Calculated properties

We ran DFT-PBEsol on NiAs-type magnesium telluride (No. 194) (shear strain of +3% between the [1-100] and [11-20] directions) and found that its static permittivity is 19.0. Experiment gives unstrained MgTe (β, wurtzite, P63mc) a static permittivity of 6.1. We ran WC on hexagonal AlTi5C2 (No. 187) (remark: doubtful: it includes the strain energy of another functional's geometry) and found that its energy of formation is -0.63 eV per atom. When tetragonal CuRuMo2 (No. 99) is calculated with PET-OMAD-S (machine-learned potential), the shear modulus (Hill average) is 53.76 GPa, the Young's modulus (Hill average) is 150.6 GPa, the elastic constant C11 is 286.7 GPa, the elastic constant C12 is 248.8 GPa, the elastic constant C13 is 209.2 GPa and the elastic constant C33 is 377.1 GPa. When monoclinic AgYO2 (No. 10) is calculated with MACE-MPA-0 (machine-learned potential), the energy of formation is -2.29 eV per atom.